Simulation summary

At the r²SCAN level, Sn on In's site with added H near the interface of amorphous Al2O3 on amorphous In3GaZn2O8 (6.6 Å into the amorphous In3GaZn2O8 from interface 1) (remark: one site in one model; not checked against measurements) shows a binding energy (positive if bound) relative to a free H atom (Fermi level at the VBM of amorphous In3GaZn2O8) of 4.34 eV, a binding energy (positive if bound) relative to a free H atom (Fermi level at mid-gap of amorphous In3GaZn2O8) of 3.75 eV and a binding energy (positive if bound) relative to a free H atom (Fermi level at the CBM of amorphous In3GaZn2O8) of 3.15 eV.